Formula	Case	Theory	Remark	¹⁷O quadrupole coupling C_Q (eQV_zz/h) [MHz]
underdense amorphous InGaZnO4 of density 5.53 g/cm³	O atom (bonded to 1 In, 1 Ga and 1 Zn; 3.09 Å from the defect) at an O vacancy holding one H (charge +1; as H on metal; the missing O was bonded to 1 In, 1 Ga and 2 Zn; nearest metals Ga at 1.9 Å, Zn at 2.0 Å, In at 2.3 Å, Zn at 2.6 Å and Ga at 3.5 Å)	HSE06 on r2SCAN geometries	such values missed their lab check; a learned potential made the glass	5.30